DFT results

Crystal & Space group & System & Functional & Remark & Result \\
\hline
3C-SiC & - & Mn_Si, 3C polytype, charge -2, spin 5/2, about Td symmetry, nucleus: Si with 4 C at 1.82 to 1.90 Å, 3.08 Å from the atom with the most spin, mean of 12 alike & r²SCAN on HSE06 geometries & - & net spin on the atom (in its Voronoi cell) 0.027 electrons \\
m-ZrO₂ & - & (Sc_Zr–V_O) defect complex, charge +2, spin 1/2, on the O site with 3 Zr at a mean 2.09 Å, about C1 symmetry, nucleus: Zr with 6 O at 2.03 to 2.26 Å, 3.61 Å from the atom with the most spin & DD-PBE0 on HSE06 geometries & - & net spin on the atom (in its Voronoi cell) -0.001 electrons \\
cubic Y₂O₃ & Ia3̄ & Cu_Y, charge 0, spin 1, on the Y site with 6 O at a mean 2.28 Å, about S6 symmetry, nucleus: Y with 6 O at 2.25 to 2.32 Å, 3.44 Å from the atom with the most spin, mean of 6 alike & HSE & - & net spin on the atom (in its Voronoi cell) -0.002 electrons; net s spin on the atom (in its PAW sphere) -0.001 electrons; net d spin on the atom (in its PAW sphere) -0.003 electrons \\
monoclinic HfO₂ & P2₁/c & (Mg_Hf–Ti_Hf) defect complex, charge -1, spin 1/2, about C1 symmetry, nucleus: Ti with 7 O at 1.78 to 2.40 Å, part of the defect, 4.2 Å from the atom with the most spin & PBEsol on HSE06 geometries & this charge is never the stable one & net spin on the atom (in its Voronoi cell) -0.001 electrons \\
hexagonal La2O3 & P-3m1 & Zr on La's site next to a vacancy of O, charge 0, spin 1/2, on the O site with 4 La at a mean 2.39 Å, about Cs symmetry, nucleus: Zr with 4 O at 2.06 to 2.24 Å, part of the defect and with the most spin & DD-PBE0 on HSE06 geometries & this charge is never the stable one & net spin on the atom (in its Voronoi cell) 0.125 electrons \\
HfZrO4 & Pc & F on O's site next to Y on Zr's site, polar orthorhombic phase, Hf and Zr in alternate (001) planes, charge -1, spin 1/2, on the O site with 1 Hf and 2 Zr at a mean 2.11 Å, about C1 symmetry, nucleus: Y with 7 O at 2.14 to 3.05 Å and 1 F at 2.34 Å, part of the defect, 4.01 Å from the atom with the most spin & DD-PBE0 on HSE06 geometries & this charge is never the stable one & net spin on the atom (in its Voronoi cell) 0.001 electrons \\
diamond cubic Si & - & (Bi_Si–C_Si) defect complex, charge 0, spin 1/2, about C3v symmetry, nucleus: Si with 4 Si at 2.35 to 2.36 Å, 3.45 Å from the atom with the most spin, mean of 3 alike & DD-PBE0 on HSE06 geometries & - & net spin on the atom (in its Voronoi cell) 0.013 electrons \\
hafnon (HfSiO₄) & - & (P_Si–V_Si) defect complex, charge 0, spin 1/2, about C1 symmetry, nucleus: Hf with 8 O at 1.94 to 2.39 Å, 4.29 Å from the atom with the most spin & PBEsol on HSE06 geometries & - & net spin on the atom (in its Voronoi cell) 0.004 electrons \\
w-AlN & - & Ta_Al, charge +1, spin 1/2, about Cs symmetry, nucleus: Al with 4 N at 1.86 to 1.90 Å, 3.2 Å from the atom with the most spin, mean of 2 alike & r²SCAN on HSE06 geometries & - & net spin on the atom (in its Voronoi cell) 0.008 electrons \\
C & Fd3̄m & Ga_C, charge 0, spin 1/2, about C3v symmetry, nucleus: C with 4 C at 1.53 to 1.54 Å, 3.72 Å from the atom with the most spin, mean of 3 alike & r²SCAN on HSE06 geometries & - & net spin on the atom (in its Voronoi cell) 0.009 electrons \\
diamond-cubic Ge & Fd-3m & Cr on Ge's site, at the measured lattice, charge 0, spin 1, about Td symmetry, nucleus: Ge with 4 Ge at 2.45 Å, 7.97 Å from the atom with the most spin, mean of 12 alike & HSE & may be spin-contaminated & net spin on the atom (in its Voronoi cell) -0.010 electrons; net p spin on the atom (in its PAW sphere) -0.005 electrons \\
zircon (ZrSiO₄) & - & V_Zr, charge -1, spin 1/2, about C1 symmetry, nucleus: Si with 4 O at 1.61 to 1.70 Å, 1.7 Å from the atom with the most spin & HSE & this charge is never the stable one; the state is in doubt & net spin on the atom (in its Voronoi cell) -0.004 electrons; net s spin on the atom (in its PAW sphere) -0.004 electrons; net p spin on the atom (in its PAW sphere) -0.009 electrons; net d spin on the atom (in its PAW sphere) 0.003 electrons \\